Simulation summary

* neodymium monosulfide (NdS) in Fm-3m, #225, -1.2% uniaxial deformation along [001]: SCAN density of states within about 0.2 eV of the Fermi level 1.149 states/eV per atom, mean Fermi velocity 2.481 10⁵ m/s, spin polarisation near the Fermi level 75.45 %, largest spin moment on one atom 3.020 μB
* NbWSe3S, sheet, +1.6% biaxial strain in its plane: GGA-PBE density of states within about 0.2 eV of the Fermi level 0.542 states/eV per atom
* NiAs-type PtSn: RPBE density of states within about 0.2 eV of the Fermi level 0.375 states/eV per atom, mean Fermi velocity 9.516 10⁵ m/s
* HfCrN2 in P-6m2, #187, fixed HfMoN2 cell: GGA-PBEsol (remark: doubtful) density of states within about 0.2 eV of the Fermi level 0.463 states/eV per atom, mean Fermi velocity 1.455 10⁵ m/s
* ordered PtNiGa1.5Al1.5 in Pm, #6: GGA-PBE density of states within about 0.2 eV of the Fermi level 0.226 states/eV per atom, shear modulus (Hill average) 63.71 GPa, Young's modulus (Hill average) 164.8 GPa
* PbC in P63/mmc, #194: GGA-PBE density of states within about 0.2 eV of the Fermi level 0.472 states/eV per atom, mean Fermi velocity 6.997 10⁵ m/s
* CoSnS3 in R3c, #161, spin-unpolarized: GGA-PBEsol density of states within about 0.2 eV of the Fermi level 0.545 states/eV per atom
* FeCo2NiB4 in Pm, #6, biaxially strained by -1.5% in the (100) plane: GGA-PBE density of states within about 0.2 eV of the Fermi level 0.297 states/eV per atom, spin polarisation near the Fermi level -25.72 %, largest spin moment on one atom 0.373 μB, energy relative to the unstrained cell 5.349 meV/atom, mean in-plane stress, positive in tension -7.410 GPa
* MnVP2 in P-3m1, #164: PW91 density of states within about 0.2 eV of the Fermi level 0.770 states/eV per atom, mean Fermi velocity 2.436 10⁵ m/s, spin polarisation near the Fermi level -0.77 %, largest spin moment on one atom 1.684 μB
* MgFe2B2 in I4/mmm, #139: GGA-PBEsol (remark: not the ground state) density of states within about 0.2 eV of the Fermi level 0.459 states/eV per atom, spin polarisation near the Fermi level -45.56 %, largest spin moment on one atom 1.280 μB
* CrB-type SrSi in Cmcm: GGA-PBE density of states within about 0.2 eV of the Fermi level 0.379 states/eV per atom, mean Fermi velocity 3.842 10⁵ m/s
* HfZrN2 in P4/mmm: rev-vdW-DF2 density of states within about 0.2 eV of the Fermi level 0.306 states/eV per atom, mean Fermi velocity 10.23 10⁵ m/s